{"formula": "zinc-blende SiGe", "sg": "F-43m", "case": "interstitial Cr, an ordered alloy, charge +1, spin 5/2, about Td symmetry", "xc": "PBEsol on HSE06 geometries", "net spin on all the Cr atoms [electrons]": 3.54, "net spin on all the Ge atoms [electrons]": 0.68, "net spin on all the Si atoms [electrons]": 0.77}
{"formula": "Si2N2O", "sg": "Cmc21", "case": "Cr on Si's site, charge -2, spin 2, about C1 symmetry", "xc": "PBEsol on HSE06 geometries", "net spin on all the Cr atoms [electrons]": 3.48, "net spin on all the N atoms [electrons]": 0.24, "net spin on all the O atoms [electrons]": 0.13, "net spin on all the Si atoms [electrons]": 0.15}